First-principles data

We ran GGA-PBEsol on Cd3PBrI2 (Pm) (+1.5% uniaxial strain along [010]) (remark: without LO-TO splitting) and found that its ω_max(Γ) is 344 cm^-1.
We ran GGA-PBEsol on Pb2HfZrO6 (P1) (at 1.5 GPa) (remark: without LO-TO splitting) and found that its ω_max(Γ) is 780 cm^-1.
When Y2Hf2O7 (C2/m) is calculated with MACE-MPA-0 (machine-learned potential) (remark: without LO-TO splitting), the ω_max(Γ) is 787 cm^-1.
When Ga4AlBAs6 (P3m1) is calculated with PET-MAD-S 1.6 (machine-learned potential) (remark: without LO-TO splitting), the ω_max(Γ) is 625 cm^-1.